Calculated properties

Compound  Symmetry  Functional  Remark  Alloy formation enthalpy from the P63mc parent compounds ZrS2 and ZrSe2 [meV atom⁻¹]
ordered ZrSe1.75S0.25  Cm  optB88-vdW  doubtful: it includes the strain energy of another functional's geometry  1.078